HISS run on C_Si point defect near the interface of SiO2 on Si3N4, 1.8 Å from interface 2 in a-SiO2, coordinated by 1 N and 3 O (remark: one site in one model; one charge is only metastable; includes a wider rearrangement of the stack; its depth differs with its charge; the same calculation in HSE06 missed its lab check) finished: E(0/-1) − EV, with EV of amorphous Si3N4 = 6.19 eV